First-principles data

Ba2CeUO6 (I4/m) / r2SCAN+U / ab-plane effective electron mass: 2.2 m_e / effective mass of electrons along the crystallographic c axis: 3.0 m_e
Dy(H₂PO₂)₃ (C2/m) / r2SCAN+rVV10 / electron mass parallel to the b-axis: 1.1 m_e / effective electron mass at 4° to the c direction: 1.3 m_e / electron effective mass m* along a direction tilted 4° from the reciprocal axis a*: 5.2 m_e
CuInVO₅ (P2₁/c) / r²SCAN / me*[100]: 49 m_e
CsYGeCl₆ (P312) / r2SCAN+rVV10 / ab-plane effective electron mass: 2.0 m_e / effective mass of electrons along the crystallographic c axis: 2.9 m_e
SbP₅O₁₅ (P2₁/m) / r2SCAN+rVV10 / me*[100]: 0.54 m_e / electron mass parallel to the b-axis: 0.69 m_e / me* (⊥ ab): 16 m_e
Al2O3 (R3m) / r²SCAN / ab-plane effective electron mass: 0.37 m_e / effective mass of electrons along the crystallographic c axis: 0.44 m_e
PbBiS₂Br (P2₁/m) / r2SCAN+rVV10 / effective electron mass at 14° to the c direction: 0.23 m_e / electron effective mass m* along a direction tilted 14° from the reciprocal axis a*: 0.39 m_e / electron mass parallel to the b-axis: 0.67 m_e
K₂TiSe₃ (C2/c) / r2SCAN+rVV10 / effective electron mass at 3° to the c direction: 0.48 m_e / electron effective mass m* along a direction tilted 3° from the reciprocal axis a*: 7.1 m_e / electron mass parallel to the b-axis: 19 m_e